DFT results

When a Bi-for-Te substitution (BiTe) in Mg2CdHgTe4 [I-4, tetragonal] (1-in-16 replacement) is calculated with HSE06 hybrid DFT, the calculated highest occupied to lowest unoccupied eigenvalue gap is 0.000 eV. We ran DFT (PBEsol) on Sc substituting for Zr in ZrTiGe2Te2 [P4mm] (1 in 4) and found that its calculated highest occupied to lowest unoccupied eigenvalue gap is 0.000 eV. When a Sb-for-Se substitution (SbSe) (site 2 of 6) in BiAs3Se6 [P21/m, monoclinic] (1-in-24 replacement) is calculated with HSE06 hybrid DFT, the calculated highest occupied to lowest unoccupied eigenvalue gap is 0.000 eV. We ran v2-sregTM on an As-for-Ti substitution (AsTi) in Sn2TiO4 [P42/mbc, tetragonal] (1-in-4 replacement) and found that its calculated highest occupied to lowest unoccupied eigenvalue gap is 0.000 eV. We ran HSE06 hybrid DFT on S substituting for Te in rock-salt SnTe [Fm-3m] (1 in 16) and found that its calculated highest occupied to lowest unoccupied eigenvalue gap is 0.025 eV. When the neutral Ge vacancy (VGe) (next to 4 Sn) in Si5Ge2Sn3 [Imm2, orthorhombic] (supercell size: 30 atoms) is calculated with DFT-LDA, the calculated highest occupied to lowest unoccupied eigenvalue gap is 0.000 eV. Experimentally, undoped PbTe (Fm-3m) has a band gap of 0.31 eV (direct). When Ir substituting for Pb in rock-salt PbTe [Fm-3m] (1 in 16) is calculated with DFT-LDA, the calculated highest occupied to lowest unoccupied eigenvalue gap is 0.000 eV and the calculated largest eigenvalue gap in the neighborhood of the Fermi level is 0.240 eV. We ran HSE06 hybrid DFT on a vanadium-for-Ga substitution in rock-salt gallium(III) nitride [Fm-3m, cubic] (1-in-16 replacement) and found that its calculated highest occupied to lowest unoccupied eigenvalue gap is 1.035 eV, its net spin magnetization integrated over the cell is 2 Bohr magnetons and its largest atomic spin magnetic moment is 1.871 Bohr magnetons. When neutral interstitial Cl (Cl_i) in Cs2SeF2Cl4 [I4/mmm, tetragonal] (supercell size: 36 atoms) is calculated with HSE06 hybrid DFT, the calculated highest occupied to lowest unoccupied eigenvalue gap is 0.000 eV, the net spin magnetization integrated over the cell is 1 Bohr magnetons and the largest atomic spin magnetic moment is 0.526 Bohr magnetons. When a Ni-for-Ga substitution (NiGa) (6-fold site) in monoclinic gallia (12.5% Ni substitution) is calculated with DFT-LDA, the calculated highest occupied to lowest unoccupied eigenvalue gap is 0.127 eV. We ran DFT (PBEsol) on V substituting for Bi in Bi4Si3O12 [I-43d] (1 in 8) and found that its calculated highest occupied to lowest unoccupied eigenvalue gap is 0.000 eV. We ran r2SCAN meta-GGA on V3Zn2N [P4132, cubic] and found that its calculated highest occupied to lowest unoccupied eigenvalue gap is 0.000 eV. We ran rev-vdW-DF2 on a Se-for-P substitution (SeP) (site 2 of 2) in Ga4NP2As [Cm, monoclinic] (1-in-8 replacement) and found that its calculated highest occupied to lowest unoccupied eigenvalue gap is 0.000 eV. We ran DD-RSH-CAM on an As-for-S substitution (AsS) (site 3 of 4) in RbSbS2 [P-1, triclinic] (1-in-16 replacement) and found that its calculated highest occupied to lowest unoccupied eigenvalue gap is 1.638 eV, its net spin magnetization integrated over the cell is 1 Bohr magnetons and its largest atomic spin magnetic moment is 0.469 Bohr magnetons. We ran RS-DDH on a Re-for-Ta substitution (ReTa) in wolframite indium orthotantalate (1-in-4 replacement) and found that its calculated highest occupied to lowest unoccupied eigenvalue gap is 2.455 eV, its net spin magnetization integrated over the cell is 2 Bohr magnetons and its largest atomic spin magnetic moment is 1.053 Bohr magnetons. When the neutral Te vacancy (VTe) (next to 3 Pb and 3 Sr) in SrPb2Te3 [P-3m1, trigonal] (supercell size: 24 atoms) is calculated with DFT-LDA, the calculated highest occupied to lowest unoccupied eigenvalue gap is 0.504 eV. We ran r²SCAN+rVV10 on Sb substituting for Te in a sheet of HfZrS2Te2 (12.5% Sb) and found that its calculated highest occupied to lowest unoccupied eigenvalue gap is 0.000 eV. When a P-for-S substitution (PS) (4-fold site) in a sheet of HRhS2 (1-in-16 replacement) is calculated with LAK, the calculated highest occupied to lowest unoccupied eigenvalue gap is 0.000 eV. We ran HSEsol on Sb substituting for Te (site 2 of 2) in BiTe2Br4 [P-1] (1 in 8) and found that its calculated highest occupied to lowest unoccupied eigenvalue gap is 0.816 eV, its net spin magnetization integrated over the cell is 1 Bohr magnetons and its largest atomic spin magnetic moment is 0.324 Bohr magnetons. We ran optB86b-vdW on a H-for-O substitution (HO) in Ba3SiO [Imma, orthorhombic] (1-in-6 replacement) and found that its calculated highest occupied to lowest unoccupied eigenvalue gap is 0.000 eV. We ran AM05 on the neutral H interstitial (H_i) in SnSi11 [P31m, trigonal] (supercell size: 36 atoms) and found that its calculated highest occupied to lowest unoccupied eigenvalue gap is 0.000 eV. We ran rVV10 on a F-for-S substitution (FS) in WMoSSe3 [R3m, rhombohedral] (1-in-4 replacement) and found that its calculated highest occupied to lowest unoccupied eigenvalue gap is 0.000 eV. We ran RS-DDH on the neutral Al vacancy (VAl) in AlB3N4 [P-43m, cubic] (supercell size: 64 atoms) and found that its calculated highest occupied to lowest unoccupied eigenvalue gap is 2.581 eV, its net spin magnetization integrated over the cell is 3 Bohr magnetons and its largest atomic spin magnetic moment is 0.498 Bohr magnetons. When a Sn-for-As substitution (SnAs) in Ba2ScAsO6 [Fm-3m, cubic] (1-in-4 replacement) is calculated with DD-r²SCANH, the calculated highest occupied to lowest unoccupied eigenvalue gap is 0.000 eV and the largest atomic spin magnetic moment is 0.054 Bohr magnetons. When neutral interstitial Pt (Pt_i) in Pt5S4Se6 [P-3m1, trigonal] (supercell size: 60 atoms) is calculated with optB88-vdW, the calculated highest occupied to lowest unoccupied eigenvalue gap is 0.000 eV. When the neutral Cs vacancy (VCs) in CsAgO [I4/mmm, tetragonal] (supercell size: 36 atoms) is calculated with DD-RSH-CAM, the calculated highest occupied to lowest unoccupied eigenvalue gap is 2.196 eV, the net spin magnetization integrated over the cell is 1 Bohr magnetons and the largest atomic spin magnetic moment is 0.826 Bohr magnetons. We ran vdW-DF2 on an Ag-for-Hg substitution (AgHg) in CuHgF5 [C2/m, monoclinic] (1-in-4 replacement) and found that its calculated highest occupied to lowest unoccupied eigenvalue gap is 0.000 eV. We ran r2SCAN meta-GGA on the neutral O vacancy (VO) (site 1 of 2) in RuAgBi2O6 [R3, rhombohedral] (supercell size: 30 atoms) and found that its calculated highest occupied to lowest unoccupied eigenvalue gap is 0.110 eV. We ran PBE0-1/3 on C substituting for O (3-fold site) in GdTaO4 [P2/c] (6.25% C) and found that its calculated highest occupied to lowest unoccupied eigenvalue gap is 3.961 eV, its net spin magnetization integrated over the cell is 30 Bohr magnetons and its largest atomic spin magnetic moment is 6.974 Bohr magnetons. We ran DD-r²SCANH on Mg substituting for Zn in CuZn2P2O8 [P-1] (1 in 4) and found that its calculated highest occupied to lowest unoccupied eigenvalue gap is 5.696 eV, its net spin magnetization integrated over the cell is 2 Bohr magnetons and its largest atomic spin magnetic moment is 0.812 Bohr magnetons. We ran r²SCAN+D3(BJ) on Sb substituting for Se (site 7 of 7) in Hf3ZrSSe7 [P3m1] (1 in 21) and found that its calculated highest occupied to lowest unoccupied eigenvalue gap is 0.000 eV. When the neutral Hg vacancy (VHg) (site 1 of 3) in CdHg3ZnTe5 [Cm, monoclinic] (supercell size: 30 atoms) is calculated with optB88-vdW, the calculated highest occupied to lowest unoccupied eigenvalue gap is 0.000 eV.